DFT results

According to r2SCAN+rVV10, the (110) Ca5Al2Sb6 surface [Pbam, No. 55] has a surface formation energy of 0.75 J/m2.
At the r2SCAN+rVV10 level, Y2SnSb [Cmcm, No. 63] shows a formation enthalpy of -1.13 eV/atom.